Calculated properties

Task: estimate the r2SCAN result for Hf3ZnAl2 (P4/mmm).
Answer: c-axis resistivity–mean free path product 17.03 10⁻¹⁶ Ω m²

Q: What does PBEsol give for cotunnite HfO2 (Pnma)?
A: The lowest optical phonon frequency at Γ (imaginary shown as negative) is 83.17 cm^-1, the ε∞ (isotropic average) is 5.782 and the n_avg (long-wavelength limit, mean over directions) is 2.405.
As measured, HfO2 (phase not stated) has an electronic permittivity of 4 (from refractive index squared) and a refractive index of 1.95 (infrared).